{"formula": "Y2Sn", "sg": "P4/nmm", "xc": "SCAN", "remark": "doubtful: it includes the strain energy of another functional's geometry", "heat of formation [eV per atom]": -0.73}